With HSE06@PBE, we obtain for a (112̄0)-oriented surface of ordered Mg₀.₅Zn₀.₅O (P3m1, no. 156) (6.5 Å thick) an ionization potential of 7.27 eV.